Computed values

SevenNet-0 (machine-learned potential) gives Ag₂Ge₂LaSr in P-3m1 a formation energy per atom of -0.57 eV/atom. PET-MAD-S 1.6 (machine-learned potential) gives BeHg2Zn2Te5 in R3m an arithmetic mean of the Voigt and Reuss shear moduli of 19.57 GPa, a VRH Young's modulus of 51.16 GPa, an elastic modulus C11 of 69.88 GPa, an elastic modulus C12 of 28.92 GPa, an elastic modulus C13 of 28.41 GPa and an elastic modulus C33 of 89.56 GPa.